{"compound": "V2Zn2Ga", "space_group": "Cmcm", "method": "DFT (r2SCAN)", "mean Bader charge (V) [e]": 0.48, "mean Bader charge (Zn) [e]": -0.14, "mean Bader charge (Ga) [e]": -0.69}
{"compound": "monoclinic Y₂Co₂Si", "space_group": "C2/c", "method": "DFT (r2SCAN)", "mean Bader charge (Y) [e]": 1.52, "mean Bader charge (Co) [e]": -1.05, "mean Bader charge (Si) [e]": -0.95}